First-principles data

RPBE run on BaO6Ta3 [R3m] (remark: doubtful: it includes the strain energy of another functional's geometry) finished: formation energy from the elements = -1.93 eV atom⁻¹